DFT results

Task: estimate the DFT (r2SCAN) result for substitutional Ca on the Ti site (Ca_{Ti}) in tetragonal barium titanate (remark: the perfect host is probably unstable at 0 K).
Answer: d_NN(Ca–O) at q = 0 2.19 Å, distance of the Ca atom from the lattice site, charge 0 0.19 Å, d_NN(Ca–O) at q = -1 2.18 Å, distance of the Ca atom from the lattice site, charge -1 0.09 Å, d_NN(Ca–O) at q = -2 2.19 Å and distance of the Ca atom from the lattice site, charge -2 0.09 Å

Task: estimate the DD-RSH-CAM result for Ca on Bi's site in Aurivillius-phase SrBi2Ta2O9 (space group Cmc21).
Answer: d_NN(Ca–O) at q = +1 2.25 Å, distance of the Ca atom from the lattice site, charge +1 0.47 Å, d_NN(Ca–O) at q = -1 2.30 Å and distance of the Ca atom from the lattice site, charge -1 0.05 Å